compound  system  method  remark  shortest O-Zr bond distance [Å]  longest O–Zr bond length [Å]  surface–adsorbate O–Al bond length [Å]
ZrO2(-111) (monoclinic, clean surface)  surface O atom (bonded to 2 Zr, and to Al of the adsorbate; 0.1 Å above the adsorbate-free surface's top heavy atom; one of 2 alike) beside reacted AlCl3 (split into AlCl2 (on O and Zr) and Cl (on Zr)), coverage = 0.75/nm2  r2SCAN+rVV10  other products may be lower  2.12  2.16  1.77